We ran r2SCAN on 99Ru Mössbauer spectroscopy of Mg₈RuPd₂ in #71 and found that its chemical isomer shift of Ru relative to ruthenium metal is -0.43 mm/s, its Ru quadrupole coupling constant is -0.38 mm/s, its electric field gradient (EFG) Vzz at ruthenium nuclei is -4.85 ×10²¹ V/m² and its electric field gradient asymmetry η at the ruthenium nucleus is 0.19.

When the 99Ru Mössbauer spectrum of CaRuAs2 in P4/nmm is calculated with r2SCAN, the chemical isomer shift of Ru relative to ruthenium metal is -0.47 mm/s, the Ru quadrupole coupling constant is 0.38 mm/s, the electric field gradient (EFG) Vzz at ruthenium nuclei is 4.91 ×10²¹ V/m² and the electric field gradient asymmetry η at the ruthenium nucleus is 0.00.

When 99Ru Mössbauer spectroscopy of W₂RuB₂ in #128 is calculated with r2SCAN, the chemical isomer shift of Ru relative to ruthenium metal is -0.13 mm/s, the Ru quadrupole coupling constant is -0.02 mm/s, the electric field gradient (EFG) Vzz at ruthenium nuclei is -0.31 ×10²¹ V/m² and the electric field gradient asymmetry η at the ruthenium nucleus is 0.00.

We ran r2SCAN on 99Ru Mössbauer spectroscopy of Ta₂VRu in #123 and found that its chemical isomer shift of Ru relative to ruthenium metal is 0.01 mm/s, its Ru quadrupole coupling constant is -0.37 mm/s, its electric field gradient (EFG) Vzz at ruthenium nuclei is -4.78 ×10²¹ V/m² and its electric field gradient asymmetry η at the ruthenium nucleus is 0.00.

We ran r2SCAN on 99Ru Mössbauer spectroscopy of YScRuO₆ in #163 and found that its chemical isomer shift of Ru relative to ruthenium metal is 0.29 mm/s, its Ru quadrupole coupling constant is 0.42 mm/s, its electric field gradient (EFG) Vzz at ruthenium nuclei is 5.44 ×10²¹ V/m² and its electric field gradient asymmetry η at the ruthenium nucleus is 0.00.

We ran r2SCAN on 99Ru Mössbauer spectroscopy of Y₄RuIr in #15 and found that its chemical isomer shift of Ru relative to ruthenium metal is 0.15 mm/s, its Ru quadrupole coupling constant is -1.05 mm/s, its electric field gradient (EFG) Vzz at ruthenium nuclei is -13.6 ×10²¹ V/m² and its electric field gradient asymmetry η at the ruthenium nucleus is 0.15.

When 99Ru Mössbauer spectroscopy of Sr₂GdRuO₆ in #12 is calculated with r2SCAN, the chemical isomer shift of Ru relative to ruthenium metal is 0.08 mm/s, the Ru quadrupole coupling constant is 0.06 mm/s, the electric field gradient (EFG) Vzz at ruthenium nuclei is 0.75 ×10²¹ V/m² and the electric field gradient asymmetry η at the ruthenium nucleus is 0.43.

When 99Ru Mössbauer spectroscopy of NbCo₂Ru in #123 is calculated with r2SCAN, the chemical isomer shift of Ru relative to ruthenium metal is 0.03 mm/s, the Ru quadrupole coupling constant is -0.10 mm/s, the electric field gradient (EFG) Vzz at ruthenium nuclei is -1.23 ×10²¹ V/m² and the electric field gradient asymmetry η at the ruthenium nucleus is 0.00.

When 99Ru Mössbauer spectroscopy of YRuIrGe₂ in #119 is calculated with r2SCAN, the chemical isomer shift of Ru relative to ruthenium metal is -0.51 mm/s and the Ru quadrupole coupling constant is -0.03 mm/s.

We ran r2SCAN on 99Ru Mössbauer spectroscopy of K₂RuTe₃O₁₂ in #166 and found that its chemical isomer shift of Ru relative to ruthenium metal is -0.21 mm/s, its Ru quadrupole coupling constant is -1.17 mm/s, its electric field gradient (EFG) Vzz at ruthenium nuclei is -15.1 ×10²¹ V/m² and its electric field gradient asymmetry η at the ruthenium nucleus is 0.00.

We ran r2SCAN on 99Ru Mössbauer spectroscopy of NaRuO₃ in #148 and found that its chemical isomer shift of Ru relative to ruthenium metal is 0.04 mm/s, its Ru quadrupole coupling constant is 0.41 mm/s, its electric field gradient (EFG) Vzz at ruthenium nuclei is 5.33 ×10²¹ V/m² and its electric field gradient asymmetry η at the ruthenium nucleus is 0.00.

When the 99Ru Mössbauer spectrum of K3Tl3RuO8 in C2/m is calculated with r2SCAN, the chemical isomer shift of Ru relative to ruthenium metal is -0.08 mm/s, the Ru quadrupole coupling constant is 0.48 mm/s, the electric field gradient (EFG) Vzz at ruthenium nuclei is 6.24 ×10²¹ V/m² and the electric field gradient asymmetry η at the ruthenium nucleus is 0.77.

When 99Ru Mössbauer spectroscopy of La₂CoRuSi₂ in #115 is calculated with r2SCAN, the chemical isomer shift of Ru relative to ruthenium metal is -0.15 mm/s, the Ru quadrupole coupling constant is -0.09 mm/s, the electric field gradient (EFG) Vzz at ruthenium nuclei is -1.12 ×10²¹ V/m² and the electric field gradient asymmetry η at the ruthenium nucleus is 0.00.

When the 99Ru Mössbauer spectrum of Ru(CO)3(BF4)2·3H2O in R-3 is calculated with r²SCAN+rVV10, the chemical isomer shift of Ru relative to ruthenium metal is -0.09 mm/s, the Ru quadrupole coupling constant is 0.09 mm/s, the electric field gradient (EFG) Vzz at ruthenium nuclei is 1.22 ×10²¹ V/m² and the electric field gradient asymmetry η at the ruthenium nucleus is 0.00.

We ran r2SCAN on 99Ru Mössbauer spectroscopy of Y₂RuAl₃ in #194 and found that its chemical isomer shift of Ru relative to ruthenium metal is -0.27 mm/s, its Ru quadrupole coupling constant is 0.09 mm/s, its electric field gradient (EFG) Vzz at ruthenium nuclei is 1.20 ×10²¹ V/m² and its electric field gradient asymmetry η at the ruthenium nucleus is 0.00.

When 99Ru Mössbauer spectroscopy of Zr₃NbRu₂ in #123 is calculated with r2SCAN, the chemical isomer shift of Ru relative to ruthenium metal is -0.04 mm/s, the Ru quadrupole coupling constant is -0.11 mm/s, the electric field gradient (EFG) Vzz at ruthenium nuclei is -1.40 ×10²¹ V/m² and the electric field gradient asymmetry η at the ruthenium nucleus is 0.00.

When 99Ru Mössbauer spectroscopy of La₅Ru₂Bi in #140 is calculated with r2SCAN, the chemical isomer shift of Ru relative to ruthenium metal is 0.06 mm/s, the Ru quadrupole coupling constant is -0.55 mm/s, the electric field gradient (EFG) Vzz at ruthenium nuclei is -7.06 ×10²¹ V/m² and the electric field gradient asymmetry η at the ruthenium nucleus is 0.53.

We ran r2SCAN on 99Ru Mössbauer spectroscopy of NiRu₂B₂ in #127 and found that its chemical isomer shift of Ru relative to ruthenium metal is -0.34 mm/s, its Ru quadrupole coupling constant is 0.19 mm/s, its electric field gradient (EFG) Vzz at ruthenium nuclei is 2.49 ×10²¹ V/m² and its electric field gradient asymmetry η at the ruthenium nucleus is 1.

We ran r2SCAN on the 99Ru Mössbauer spectrum of CaY2Ru in P4/mmm and found that its chemical isomer shift of Ru relative to ruthenium metal is -0.01 mm/s, its Ru quadrupole coupling constant is 0.33 mm/s, its electric field gradient (EFG) Vzz at ruthenium nuclei is 4.32 ×10²¹ V/m² and its electric field gradient asymmetry η at the ruthenium nucleus is 0.00.

We ran r2SCAN on 99Ru Mössbauer spectroscopy of Ru₂NbGe in #139 and found that its chemical isomer shift of Ru relative to ruthenium metal is -0.42 mm/s, its Ru quadrupole coupling constant is 0.27 mm/s, its electric field gradient (EFG) Vzz at ruthenium nuclei is 3.45 ×10²¹ V/m² and its electric field gradient asymmetry η at the ruthenium nucleus is 0.00.

We ran r2SCAN on the 99Ru Mössbauer spectrum of Fe3RuRh12 in P4/mmm and found that its chemical isomer shift of Ru relative to ruthenium metal is -0.08 mm/s and its Ru quadrupole coupling constant is -0.03 mm/s.

When the 99Ru Mössbauer spectrum of MnCoRuAl in F-43m is calculated with r2SCAN, the chemical isomer shift of Ru relative to ruthenium metal is -0.15 mm/s, the Ru quadrupole coupling constant is -0.18 mm/s, the electric field gradient (EFG) Vzz at ruthenium nuclei is -2.39 ×10²¹ V/m² and the electric field gradient asymmetry η at the ruthenium nucleus is 0.00.

When the 99Ru Mössbauer spectrum of Nb2Fe3Ru in P63/mmc is calculated with r2SCAN, the chemical isomer shift of Ru relative to ruthenium metal is 0.23 mm/s, the Ru quadrupole coupling constant is 0.03 mm/s, the electric field gradient (EFG) Vzz at ruthenium nuclei is 0.40 ×10²¹ V/m² and the electric field gradient asymmetry η at the ruthenium nucleus is 0.00.

When the 99Ru Mössbauer spectrum of URu2Si2 in I4/mmm is calculated with r2SCAN, the chemical isomer shift of Ru relative to ruthenium metal is -0.24 mm/s, the Ru quadrupole coupling constant is 0.18 mm/s, the electric field gradient (EFG) Vzz at ruthenium nuclei is 2.37 ×10²¹ V/m² and the electric field gradient asymmetry η at the ruthenium nucleus is 0.00.